Calculated properties

AgS2O6Cl2 (space group P-1, #2)
functional: r²SCAN+rVV10
hole effective mass mh* at 5° from the b* axis: 2.8 m_e
m* of holes at 5° from the a-axis: 6.2 m_e
effective mass of holes at 4° to the ab-plane normal: 30 m_e

Sr3Pd8Ag (space group R3m)
functional: r2SCAN meta-GGA
optical absorption per unit volume of a small spherical particle in water between 400 and 700 nm: 22 μm²/μm³
optical absorption per unit volume of a small spherical particle in water between 700 and 1350 nm: 5.6 μm²/μm³

Sr3InCrO6 (space group R-3c, #167)
functional: r²SCAN+U
Pugh's ratio B/G: 1.73
longitudinal sound velocity: 6.07 km/s
shear wave velocity: 3.47 km/s
average speed of sound: 3.86 km/s
Debye temperature (ΘD): 479 K
κ_min: 1.3 W m⁻¹ K⁻¹

YSbBr6 (space group C2, #5)
functional: r²SCAN+rVV10
formation energy relative to the convex hull: 9 meV per atom
cohesive energy per atom: 3.39 eV per atom
crystal density: 4.20 g/cm^3
spin-orbit-corrected formation energy per atom: -1.380 eV per atom

HgP2H4 (space group Cc, #9)
functional: r2SCAN meta-GGA
energy separation between the two highest valence bands: 0.05 eV

Tm5Si2Sb2 (space group Cmce, #64), 121Sb Mössbauer parameters
functional: r2SCAN meta-GGA
chemical isomer shift of antimony with respect to InSb: 1.51 mm/s
antimony nuclear quadrupole coupling e²Qq: 1.30 mm/s
antimony electric field gradient (Vzz): -2.96 ×10²¹ V/m²
quadrupole asymmetry parameter for antimony: 0.74

ScTc2Be9 (space group P63/mmc)
functional: r2SCAN meta-GGA
scandium electric field gradient (Vzz): -1.54 ×10²¹ V/m²
quadrupole asymmetry parameter for scandium: 0.00
absolute value of eQV_zz/h at the scandium nucleus: 8.17 MHz
highest pure quadrupole resonance frequency of scandium: 1.75 MHz
technetium electric field gradient (Vzz): 3.34 ×10²¹ V/m²
quadrupole asymmetry parameter for technetium: 0.00

Na2Pd(SeO4)2 (space group P-1, #2)
functional: r2SCAN meta-GGA
mean Bader basin volume V_Bader of Na: 9.0 Å³
mean Bader basin volume V_Bader of Pd: 19.0 Å³
mean Bader basin volume V_Bader of Se: 8.3 Å³
mean Bader basin volume V_Bader of O: 16.9 Å³

Ni3Sn2As2 (space group R-3m, #166)
functional: r2SCAN meta-GGA
mean Bader effective charge QB of Ni: -0.13 e
mean Bader effective charge QB of Sn: 0.63 e
mean Bader effective charge QB of As: -0.44 e

TlGeVI6 (space group P312, #149)
functional: r²SCAN+U+rVV10
energy offset ΔE to the next same-spin valence band: 0.05 eV

MnAu3In (space group P21/m)
functional: r2SCAN meta-GGA
ρλ along the worst axis: 44.5 ×10⁻¹⁶ Ω m²

PbMgIn2Br6 (space group R3, #146)
functional: r²SCAN shifted to the HSE06 gap with spin–orbit coupling
RI (long-wavelength limit): 2.16
optical permittivity ε_opt: 4.66
n(589 nm): 2.29
long-wavelength birefringence: 0.071
Δn(589 nm): 0.086
Vd: 11